wurtzite AlAs in P63mc, (10-10) surface, 10.5 Å film
functional: PBE+D3(BJ)
remark: doubtful: it includes the strain energy of another functional's geometry
surface energy: 0.8 J/m²

WSiC2 in P3m1, Cr atom occupying a W lattice site (site 1 of 2), 1 in 8
functional: DFT (PBEsol)
substitution energy: -0.1 eV

NaBi in P4/mmm, (110) surface, 7.3 Å film
functional: DFT (PBE)
mean distance to the nearest neighbour: 3.411 Å
distance between the film's outermost nuclei: 5.482 Å
shortest distance between two atoms: 3.380 Å

WC-type MoN, (11-20) slab, 5.7 Å film
functional: DFT (PBEsol)
work function: 4.4 eV
measured: MoN (phase not stated): work function 5.33 eV (capacitor top electrode material)

B11 ZrAg in P4/nmm, (001) surface, 6.5 Å film
functional: rev-vdW-DF2
density of states within about 0.2 eV of the Fermi level: 2.112 states/eV per atom

HfTi4N5 in I4/m, Zr substituting for Hf, 25% Zr
functional: BLYP
density of states within about 0.4 eV of the Fermi level: 0.439 states/eV per atom

SrSi2, thin (11-20)-oriented layer, about 10 Å thick, with Ba for the outermost Sr
functional: DFT (PBEsol)
theoretical band gap: 0.0 eV

cuprite Cu2O, neutral F interstitial defect, 24-atom cell, O-rich
functional: r2SCAN+D3(BJ)
remark: doubtful: it includes the strain energy of another functional's geometry
defect formation energy: -2.1 eV